DFT results

* PtNiCu3Al5 (Cm): DFT-r2SCAN average DOS within approximately ±0.2 eV of the Fermi level 0.275 states/eV per atom